Computed values

Q: What does r2SCAN+rVV10 give for the tetragonal SnGa$_{2}$Te (101) surface (#122) (outermost layer Ga, subsurface Te and, on the other side, outermost layer Te, subsurface Ga)?
A: The averaged surface energy E$_{surf}$ is 0.72 J m-2 and the mean direction-averaged surface stress (tensile positive) is 1.1 N/m.